Computed values

Calculations on fluorite CaF2 with DFT-PBEsol yield a polycrystalline longitudinal elastic wave velocity vl of 6.654 km/s, a S-wave velocity of the polycrystalline material of 3.602 km/s and a θD from the mean sound velocity of 504.9 K. In the lab, it shows a longitudinal speed of sound of 6.674 km/s (fluorite, 295.5 K, Hill average of single-crystal constants, pulse ultrasonic), a transverse speed of sound of 3.66 km/s (fluorite, polycrystal) and a Debye temperature of 474 K (representative value).
Calculations on BaPdCdGa (R3m) (uniaxial strain ε = -1% along [0001]) with vdW-DF3-opt2 yield a mean density of states in a window of roughly ±0.2 eV centred on EF of 0.644 states/eV per atom and an average Fermi velocity of 4.532 10⁵ m/s.
With DFT-PBEsol, we obtain for In2Al3GaAs4Sb2 (Cm) a polycrystalline shear modulus in the Voigt-Reuss-Hill approximation of 30.02 GPa, an E_VRH of 76.75 GPa, a max. Γ phonon freq. (computed cell) of 345.4 cm^-1, an energy of mixing ΔE_mix (reference states: InGa2As2Sb and InAl2As2Sb, both in space group Cm) of 1.672 meV/atom, a Poisson's ratio (Hill) of 0.278 and a Vickers hardness predicted by an empirical model of 4.534 GPa.
With DFT (r2SCAN), we obtain for CsAg2YCl6 (R-3) a crystal density of 3.219 g/cm^3, a mean nearest-neighbour distance of 2.757 Å, a cell length a of 6.833 Å, a c-axis length of 24.89 Å and an average distance from the Cs site to its 6 nearest neighbors of 3.504 Å.
With hybrid DFT (HSE06), we obtain for Hg3CdSe2Te2 (R3m) a theoretical energy band gap of 0.00 eV.
With PET-OMAD-S (machine-learned potential), we obtain for HgZnSSe (R3m) (-1.5% (0001) biaxial strain, out-of-plane dimension fixed) a lowest zone-centre optic mode frequency (negative when imaginary) of 20.04 cm^-1.
With DFT-PBEsol, we obtain for BeZn3Se4 (Pm) (+2.4% equibiaxial strain in (010)) an εs of 9.9.
Calculations on HfNi2Si2 (I4/mmm) (uniaxial strain ε = -2% along [001]) with hybrid DFT (HSE06) yield a theoretical energy band gap of 0.00 eV.
With r2SCAN-L, we obtain for Ta3MoGeP3 (Amm2) a mean density of states in a window of roughly ±0.2 eV centred on EF of 0.243 states/eV per atom.
With DFT-PBEsol, we obtain for Na2Cu2ZrO4 (C2/m) a formation energy from the elements of -1.77 eV/atom.
Calculations on Ge4SnTe5 (Immm) with r2SCAN0+SOC yield a theoretical Eg^dir of 0.565 eV.
With rev-vdW-DF2, we obtain for SnSeTe (C2/m) a mean density of states in a window of roughly ±0.2 eV centred on EF of 0.438 states/eV per atom.
Calculations on CdSnSeO6 (P312) with DFT (r2SCAN) yield an atomic volume of 12.1 A^3/atom.
Calculations on SrPb2SnTe4 (P4/mmm) with GW (G0W0 from r2SCAN) yield a theoretical Eg^dir of 0.903 eV.
With BLYP, we obtain for LaPtAlSi2 (I4mm) a formation energy from the elements of -0.75 eV/atom.
With DFT-PBEsol, we obtain for Al4AsSb3 (P-4m2) a formation energy from the elements of -0.17 eV/atom.
Calculations on AlAsO4 (Cmmm) with DFT (LDA) yield a hole effective mass (harmonic mean over directions) of 1.255 m_0, a polycrystalline shear modulus in the Voigt-Reuss-Hill approximation of 147.7 GPa, an E_VRH of 363.8 GPa, a Poisson's ratio (Hill) of 0.231 and a polycrystalline longitudinal elastic wave velocity vl of 9.036 km/s.
With DFT (r2SCAN), we obtain for MnPtBr6 (R-3) a formation energy from the elements of -0.75 eV/atom.
Calculations on Li4CuNCl2 (Immm) with DFT (r2SCAN) yield a cell length a of 3.618 Å, a unit-cell parameter b of 5.924 Å, a c-axis length of 11.62 Å, a crystal density of 2.349 g/cm^3 and a mean nearest-neighbour distance of 2.078 Å.
Calculations on TaNb2HfN4 (Pmm2) with DFT-PBEsol yield a bulk modulus B0 of 319 GPa.
With DFT (r2SCAN), we obtain for In2BAl2N5 (R3m) a hole effective mass (harmonic mean over directions) of 0.589 m_0.
With DFT (r2SCAN), we obtain for Ag2LiInBr2Cl4 (P1) an atomic volume of 25.5 A^3/atom.
With r2SCAN+rVV10, we obtain for SnGe2Sb2Te6 (R3m) a mean density of states in a window of roughly ±0.4 eV centred on EF of 0.221 states/eV per atom.
With CAM-B3LYP, we obtain for NaAg2BiBr3Cl3 (P1) a theoretical Eg^dir of 6.524 eV.